DFT results

[PBEsol] Zr-capped stack of 13 AlN planes on GaN (strain −2.4%, channel plane no. 2 containing In) (remark: planes in order from the GaN): ⟨Φ_B⟩ = 1.61 eV, smallest buckling of any nitride plane = 0.59 Å, 2DEG depth = 3.54 Å, subband energy separation = 1.11 eV